First-principles data

At the DFT (r2SCAN) level, Ca3Ge2N2 (P2_1/m) shows a formation energy of -0.89 eV atom⁻¹.
According to DFT (r2SCAN), Sr2MgRh2 (P4/mbm) has a formation energy of -0.23 eV atom⁻¹.
According to DFT (r2SCAN), La2RhZn3 (Pmm2) has a formation energy of -0.51 eV atom⁻¹.
At the DFT (r2SCAN) level, Pd5Pt2In2 (C2/m) shows a formation energy of -0.37 eV atom⁻¹.
According to DFT (r2SCAN), Pt2InSb (Pbcm) has a formation energy of -0.56 eV atom⁻¹.
According to DFT (r2SCAN), Y2RhIn8 (P4/mmm) has a formation energy of -0.54 eV atom⁻¹.
According to r2SCAN+rVV10, KNaPu2Br8 (P2/m) has a formation energy of -1.87 eV atom⁻¹.
According to DFT (r2SCAN), Y3Ru2Zn9 (Immm) has a formation energy of -0.35 eV atom⁻¹.
At the r2SCAN+rVV10 level, FrK3Te2 (Pmc2_1) shows a formation energy of -1.21 eV atom⁻¹.
According to r2SCAN+rVV10, C15H14O7 (P21) has a formation energy of -0.36 eV atom⁻¹.
At the DFT (r2SCAN) level, La2Pd2Ag (P4/mbm) shows a formation energy of -0.71 eV atom⁻¹.
At the DFT (r2SCAN) level, Fe3Pt2 (P4/mmm) shows a formation energy of -0.27 eV atom⁻¹.
At the DFT (r2SCAN) level, RbK2ZnH5 (I4/mcm) shows a formation energy of -0.32 eV atom⁻¹.
At the DFT (r2SCAN) level, Ba2Eu3Si7 (P-62m) shows a formation energy of -0.59 eV atom⁻¹.
According to r2SCAN+rVV10, RbKSnSe2S (P-1) has a formation energy of -1.07 eV atom⁻¹.
According to r2SCAN+rVV10, Rb3GdAs2S8 (C2/c) has a formation energy of -1.09 eV atom⁻¹.